Simulation summary

Calculations on a freestanding HfO2 membrane with (100) faces and 6 cation layers, derived from the centrosymmetric Pbcn polymorph (indices based on a 4.9 × 5.7 × 5.2 Å unit cell, -3% in-plane biaxial strain, no adsorbates) with r2SCAN+rVV10 (remark: not checked against measurements; it may have no barrier to the lower form; only metastable) yield a d_1,2 (cation layers numbered from the higher-E_vac surface) of 2.703 Å, a d_2,3 (cation layers numbered from the higher-E_vac surface) of 2.501 Å, a d_3,4 (cation layers numbered from the higher-E_vac surface) of 2.510 Å, a d_4,5 (cation layers numbered from the higher-E_vac surface) of 2.611 Å and a d_5,6 (cation layers numbered from the higher-E_vac surface) of 2.202 Å.